Calculated properties

When the (100) surface of Ag2GeS2Se in Cmc21 (17.7 Å film) is calculated with N12, the ionization potential is 5.4 eV. When the (100) surface of La2Mn2O3Se2 in I4/mmm (8.1 Å film) is calculated with HSE06 (remark: not the ground state), the electron work function is 3.4 eV. When MgScAu2 in P63/mmc is calculated with vdW-DF2, the calculated E_gap is 0.0 eV. We ran HISS on Pb replacing Cu in CuAuBa2As2 in P-6m2 (1 in 4) and found that its density of states within about 0.4 eV of the Fermi energy is 0.131 states/eV per atom. When the (110) surface of ordered Cd0.5Zn0.5Te in Pmc21 (11.5 Å film) is calculated with TASK, the calculated E_g^dir is 2.590 eV. We ran r²SCAN on Sc6Bi3TeS2 in C2/m and found that its formation enthalpy is -1.3 eV atom⁻¹. We ran SCAN+rVV10 on Sn2Ag4SrBaS4Se4 in P2 (remark: doubtful: it includes the strain energy of another functional's geometry) and found that its formation enthalpy is -0.8 eV atom⁻¹. We ran HSE06 on a (311) film of Li2O (about 14 Å thick, with Na for the outermost Li) and found that its electron affinity χ is 1.1 eV.